{"formula": "C20H16Br2CuN8O8", "sg": "P-1", "xc": "r2SCAN+rVV10 shifted to the HSE06 gap", "static index of refraction (electronic only)": 1.80, "ε_inf": 3.23, "589 nm refractive index": 1.84, "zero-frequency electronic birefringence Δn(0)": 0.494, "birefringence Δn at 589 nm": 0.555, "reciprocal dispersive power": 22}
{"formula": "lithium actinium zirconium nitride (LiAcZr₂N₄)", "sg": "#63", "xc": "r2SCAN meta-GGA", "occupation n_6d per Ac atom": 1.4, "centroid of the occupied Ac 6d PDOS (E_VBM = 0) [eV]": -2.49, "occupation n_5f per Ac atom": 0.5, "centroid of the occupied Ac 5f PDOS (E_VBM = 0) [eV]": -1.93, "occupation n_4d per Zr atom": 2.1, "centroid of the occupied Zr 4d PDOS (E_VBM = 0) [eV]": -2.78}
{"formula": "Fe₆NiPt intermetallic", "sg": "#65", "xc": "r2SCAN meta-GGA", "perceptual lightness L*": 79, "CIE 1976 a* coordinate": 2, "CIE b*": 3, "C*": 3}
{"formula": "lanthanum tin carbide (La₅Sn₃C)", "sg": "#193", "xc": "r2SCAN meta-GGA", "D(E_F) [per eV per atom]": 0.74}
{"formula": "TaNb₅ intermetallic", "sg": "#65", "xc": "r2SCAN meta-GGA", "D(E_F) [per eV per atom]": 1.41}
{"formula": "Y₄Ir₃Pd intermetallic", "sg": "#123", "xc": "r2SCAN meta-GGA", "magnetic moment [Bohr magnetons per atom]": 0.05}
{"formula": "iron scandium tin oxide (Fe₂ScSnO₆)", "sg": "#1", "xc": "r2SCAN+U", "second-order elastic constant C24 [GPa]": 4.6, "second-order elastic constant C25 [GPa]": -1.9, "second-order elastic constant C26 [GPa]": -3.0, "second-order elastic constant C34 [GPa]": -1.7, "second-order elastic constant C35 [GPa]": 5.6, "second-order elastic constant C36 [GPa]": -0.7}
{"formula": "europium beryllium oxide (EuBe₃O₄)", "sg": "#190", "xc": "r2SCAN meta-GGA", "Eu atomic magnetic moment μ(Eu) [μ_B]": 6.77}
{"formula": "strontium cobalt platinum nitride (Sr₂CoPtN)", "sg": "#123", "xc": "HSE06 hybrid DFT", "computed energy band gap [eV]": 0.00}
{"formula": "LiBaScS3", "sg": "Cmcm", "xc": "r2SCAN + spin-orbit coupling", "energy separation of the spin-split valence bands [meV]": 0.00, "valence-band linear Rashba/Dresselhaus spin-splitting coefficient [eV Å]": 0.00, "SOC-induced conduction-band spin splitting [meV]": 0.00, "spin-splitting coefficient α_CB [eV Å]": 0.00}
{"formula": "SrPd₃ intermetallic", "sg": "#166", "xc": "r2SCAN meta-GGA", "formation enthalpy [eV/atom]": -0.54}
{"formula": "La₄PSe₃", "sg": "#139", "xc": "r2SCAN+rVV10", "wavelength at the reflectance minimum [nm]": 630, "reflectance at the dip minimum [%]": 9}